First-principles data

Compound & Symmetry & Method & Energy above the ground-state hull [meV atom⁻¹] & Cohesive energy [eV atom⁻¹] & Density [g/cc] \\
\hline
Cd3ZnSe4 & P-43m & r2SCAN+rVV10 & 9 & 2.80 & 5.57 \\
InAl3As4 & P-43m & r2SCAN & 11 & 3.64 & 4.26 \\